Simulation summary

Q: What does DFT-r2SCAN give for CaZn2AlSi in I-4m2, #119?
A: The DOS within ~0.4 eV of E_F is 0.204 states/eV per atom.

Task: estimate the DFT-HSE06 result for a neutral Sc vacancy in Mg3Sc2Au2Zn in P-4m2 (32-atom cell).
Answer: DOS within ~0.4 eV of E_F 0.452 states/eV per atom